* Rb₃Mg₂PuCl₉ [P3̄m1]: r²SCAN+U net magnetic moment μ 0.4 μB/atom
* CsBaCo2Br8 [P-1]: r²SCAN+U+rVV10 net magnetic moment μ 0.0 μB/atom
* FeCuP [P4/nmm]: r2SCAN net magnetic moment μ 0.0 μB/atom
* Zr2Fe2Zn [Immm]: r2SCAN net magnetic moment μ 0.0 μB/atom
* BaMoFeP2 [I-4m2]: r2SCAN net magnetic moment μ 0.5 μB/atom
* Tl₂TcBr₆ [Fm3̄m]: r²SCAN+rVV10 net magnetic moment μ 0.0 μB/atom
* Y2Ti2Ge2C [I4/mmm]: r2SCAN net magnetic moment μ 0.3 μB/atom
* Fr₃Mn₂O₈ [R3̄m]: r²SCAN+U net magnetic moment μ 0.1 μB/atom